{"compound": "ZrHfPb₂O₆", "space_group": "Pmm2, #25", "system": "on the lattice of Pb2HfTiO6", "method": "DFT (PBE)", "remark": "doubtful", "hole effective mass (harmonic mean over directions) [m_0]": 0.512}